DFT results

crystal, space group, method, computed band gap [eV]
rhombohedral CmHI2, #160, DFT-HSE06, 3.73